HSE12s gives In2Mg2Ba (space group I4/mmm) (remark: without LO-TO splitting) a highest Γ-point phonon frequency of 203 cm⁻¹.
GGA-PBEsol gives pyrochlore scandium pyrosilicate (P = 4 GPa) (remark: without LO-TO splitting) a highest Γ-point phonon frequency of 877 cm⁻¹.